Br$_3$ClHgNa$_2$ (Amm2) / HSE06 (remark: doubtful: it includes the strain energy of another functional's geometry) / formation energy referenced to the Cmmm phases of Na$_2$HgBr$_4$ and Na$_2$HgCl$_4$: 3.250 meV atom⁻¹
MoPt$_2$Zn (P4/mmm) / HSE06 / electronic density of states near the Fermi level (within about 0.2 eV): 0.429 states/eV per atom / mean Fermi speed: 5.875 10⁵ m/s / isotropic shear modulus μ (Hill approximation): 113.0 GPa / VRH Young's modulus: 291.3 GPa / elastic stiffness coefficient c$_{11}$: 480.2 GPa / elastic stiffness coefficient c$_{12}$: 70.69 GPa
scandium monogermanide (Cmcm) / r²SCAN / atomic volume: 19.1 Å^3/atom
Ag$_2$ScTi (Pmma) / SevenNet-l3i5 (machine-learned potential) (remark: doubtful: it relaxed to a cell whose proportions differ from the given one's by over 8%) / ΔE$_f$: -0.08 eV/atom
Se$_3$Si$_2$ (R$\bar{3}$m) / rVV10 / minimum optical phonon frequency ω$_{min}$ at the Γ point (imaginary modes negative): -53.88 cm^-1
Nb3N (P-6m2) / rVV10 / electronic density of states near the Fermi level (within about 0.2 eV): 0.745 states/eV per atom / mean Fermi speed: 3.839 10⁵ m/s
GeInSbSe$_4$ (R3m) / r2SCAN+rVV10 / harmonic average of the effective mass of holes over crystal directions: 0.503 m_0
La$_3$NbO$_7$ (Cmcm) / optB86b-vdW (remark: doubtful: it includes the strain energy of another functional's geometry) / ΔE$_f$: -3.56 eV/atom
AgAsSc$_2$Se$_2$ (I$\bar{4}$m2), +2% uniaxial strain along [100] / vdW-DF3-opt2 / calculated E$_g$: 1.00 eV
GeIn$_2$MgN$_4$ (I$\bar{4}$2m) / HSE06 / unit-cell parameter a: 4.831 angstrom / c-axis lattice parameter: 9.264 angstrom / volumetric mass density: 5.878 g/cm^3 / average nearest-neighbour interatomic distance: 1.972 angstrom / shortest Ge–neighbor distance in the first coordination shell: 1.875 angstrom / maximum first-shell bond length around germanium: 1.875 angstrom
InNi$_2$ (Fd$\bar{3}$m) / LDA / bulk elastic modulus: 175 GPa
As$_2$B$_3$Sb (Imm2), +2.4% biaxial strain in the (010) plane / PBEsol / minimum optical phonon frequency ω$_{min}$ at the Γ point (imaginary modes negative): 138.0 cm^-1